DFT results

Formula & Symmetry & Case & Functional & Remark & Surface energy γ [J/m2] \\
\hline
Hg2In (100) surface & I4/mmm & thickness t = 9.2 Å & optB88-vdW & doubtful: it includes the strain energy of another functional's geometry & 0.4 \\
Rb2PdTe2 & Immm & (100) surface, 5.9 Å film & rev-vdW-DF2 & doubtful: it includes the strain energy of another functional's geometry & 0.6 \\
MoO2 & Fd-3m & (001) surface, 4.1 Å film & GGA-PBEsol & - & 0.4 \\
titanium orthosilicate (100) surface & Pmn2_1 & thickness t = 5.7 Å & SevenNet-l3i5 (machine-learned potential) & - & 0.7 \\
TaP & P-6m2 & (11-20) surface, 6.6 Å film & GGA-PBEsol & - & 2.8 \\
HfTa2Nb2C5 & Cm & (010) surface, 4.5 Å film & GGA-PBE & doubtful: it includes the strain energy of another functional's geometry & 1.8 \\
SrCu2Ga (11-20) surface & R-3m & thickness t = 4.2 Å & PET-OMat-S (machine-learned potential) & - & 0.8 \\
orthorhombic indium(II) sulfide (010) surface & Pnnm & thickness t = 21.4 Å & r²SCAN & - & 1.0 \\